First-principles data

LiAu$_{2}$ in P$\bar{3}$m1, biaxially strained by +3.6% in the (0001) plane / GGA-PBE (remark: without LO-TO splitting) / top zone-centre optical mode: 385 1/cm
Rh$_{4}$Ti$_{3}$Al in Im$\bar{3}$m / LDA (remark: doubtful: it includes the strain energy of another functional's geometry) / ΔE$_{f}$: -0.83 eV per atom
In3Al3As2Sb4 in Cm, +2.25% uniaxial strain along [001] / SevenNet-0 (machine-learned potential) / strain energy E$_{s}$: 2.090 meV per atom / σ (uniaxial, tension positive): 0.955 GPa
Sb2SeTe2, sheet / LDA / in-plane ⟨Y$_{2D}$⟩: 63.54 N/m